Simulation summary

Q: What does r2SCAN+rVV10 give for CuLi2P (F-43m)?
A: The bulk modulus B0 is 79 GPa.

Task: estimate the r2SCAN+rVV10 result for ScCu3Se3 (R-3).
Answer: bulk modulus B0 75 GPa

Task: estimate the DFT (r2SCAN) result for Ga2ZnGeO6 (R3).
Answer: bulk modulus B0 226 GPa

Q: What does DFT (r2SCAN) give for GaBeAsTe (R3m)?
A: The bulk modulus B0 is 65 GPa.

Task: estimate the DFT (r2SCAN) result for AlTa3O6 (P6322).
Answer: bulk modulus B0 192 GPa

Task: estimate the DFT (PBEsol) result for SnLi6Ge (P4/mmm).
Answer: bulk modulus B0 32 GPa

Q: What does r2SCAN+U give for Ta3Cu5O10 (C2/m)?
A: The bulk modulus B0 is 83 GPa.

Q: What does r2SCAN+U give for La3Mo4O12 (P1)?
A: The bulk modulus B0 is 171 GPa.

Task: estimate the DFT (r2SCAN) result for Mn9Sc2Ho (R-3m).
Answer: bulk modulus B0 59 GPa

Task: estimate the r2SCAN+U result for LaCuO3 (C2/m).
Answer: bulk modulus B0 121 GPa

Task: estimate the DFT (r2SCAN) result for Ti8Al3O16 (P-4m2).
Answer: bulk modulus B0 175 GPa

Task: estimate the r2SCAN+rVV10 result for MgSc2S4 (Fd-3m).
Answer: bulk modulus B0 78 GPa